DFT results

ωB97X-D3(BJ) gives gaseous NEt⁻ (doublet, anion of: ethylnitrene) a Hirshfeld charge of the CH3 group of -0.20 e, a Hirshfeld charge of the CH2 group of -0.18 e, a Hirshfeld charge q(N) of -0.61 e, an integrated spin density on the CH3 fragment (Hirshfeld partitioning) of -0.01, an integrated spin density on the CH2 fragment (Hirshfeld partitioning) of 0.15 and a Hirshfeld spin population on the N atom of 0.85.
r²SCAN+rVV10//rev-vdW-DF2 gives I* + H2O* → OH* + HI* on Si-terminated Mo3Si(110) (remark: the same calculation in rev-vdW-DF2 missed its lab check) a ΔE‡ from the separately adsorbed reactants of 0.86 eV.
r²SCAN+rVV10//rev-vdW-DF2 predicts that the reaction 4 Al3Ti(s) + TiCpCl3(g) → 5 TiC(s) + 11 Al(s) + 1/2 [AlCl3]2(g) + 5/2 H2(g) (remark: this method missed its lab check, putting depositions too far uphill) has an electronic contribution to the reaction energy of -2.78 eV, a Gibbs reaction energy at 200 °C, all gases at 1 bar each of -4.62 eV, a Gibbs reaction energy at 300 °C, all gases at 1 bar each of -4.87 eV and a Gibbs reaction energy at 400 °C, all gases at 1 bar each of -5.12 eV.
HSE06 on r²SCAN geometries predicts that a Ga atom (bonded to 4 O at 1.83 to 1.93 Å) in amorphous form of InGaZnO4 (quenched structure 4, no defects) (remark: such values missed their lab check; a learned potential made the glass) has a ⁷¹Ga quadrupolar coupling constant C_Q of 20.4 MHz.
PBEsol ΔSCF on r²SCAN+rVV10 geometries gives an N atom (bonded to 3 F, and to Mo of the surface) of intact adsorbed NF3 on bare Mo(110) (coverage 0.89 per nm²) (remark: not checked against measurements; at best metastable, as a reacted form is lower) a ΔE_B(N 1s) relative to N bound to 3 F in NF3(g), with the adsorbate-free work function φ added to the Fermi-referenced E_B of -4.76 eV.
r²SCAN gives vacancy-compensated Al-doped HfO2 (monoclinic, P21/c) with 12.5% Al on cation sites and 3.12% vacancies on O sites (ε_xx = ε_yy = -2% referred to the polar phase's (111) plane, this phase's own lowest-energy orientation, one SQS realization, Hf28Al4O62) (remark: not checked against measurements) a mean static relative permittivity at constant strain of 18.8, a static permittivity normal to the film at fixed strain, with its long axis at about 55° to the film's normal, its twofold axis at about 55° to the film's normal and the normal within its acute angle of 18.3, a mean optical dielectric constant of 4.35, a minimum principal static dielectric constant (clamped, constant strain) of 14.0, an ε_2^S (static, ε_1^S ≤ ε_2^S ≤ ε_3^S, principal values) of 19.2 and a largest principal low-frequency dielectric constant, clamped (fixed strain) of 23.3.
PBE0-D3(BJ)/SMD//B3LYP-D4 predicts that the H2PO4⁻-assisted Si–O hydrolysis step in the aqueous etching of SiO2 (modeled by the Si(OH)F2-OSiH3 cluster) (3 additional explicit water molecules, 1 M etchant, associative mechanism) (remark: this method missed its lab check) has a Gibbs free energy of the fourth transition state (Si-O bond cleavage) relative to the separated reactants at 25 °C of 35.0 kJ mol⁻¹ and a ΔG_PC relative to isolated reactants (T = 25 °C) of -0.2 kJ mol⁻¹.
r²SCAN+rVV10 gives adsorbed CO2 on clean AlN(10-10) (adsorbed without dissociation, 1.08/nm²) (remark: not checked against measurements) an E_slab+ads − E_slab − E_ads,free of -2.75 eV.
RPBE//rev-vdW-DF2 gives the reaction SiI3* → SiI2* + I* on Cu(111) (remark: not checked against measurements) a ΔE_r (each adsorbed species calculated separately) of -0.50 eV.
HSE06 at r²SCAN's lattice gives a magnesium-for-silicon substitution complexed with interstitial oxygen in 4H-SiC (4H polytype, charge 0, Cs symmetry, local vibrational mode: the only one, mainly a stretch of C-O) a ν_harm of 1391 1/cm.
r²SCAN + defect scattering theory predicts that interstitial boron in ScAl3 (Pm-3m) (remark: not checked against measurements) has a residual resistivity per atomic percent in the dilute limit of 9.26 μΩ cm per at.%.
r²SCAN predicts that the Σ21 (111) twist grain boundary in diamond-cubic Ge (remark: not checked against measurements) has a separation energy per unit area with respect to the crystal's relaxed free surfaces of 2.07 J m⁻² and a single-crystal cleavage work parallel to the boundary planes of 2.60 J m⁻².